Computed values

According to revTPSS, trigonal ordered Hf0.5Zr1.5In (P-3m1) (remark: doubtful: it includes the strain energy of another functional's geometry) has a mixing energy relative to Zr2In and Hf2In in the P63/mmc structure of 0.793 meV per atom.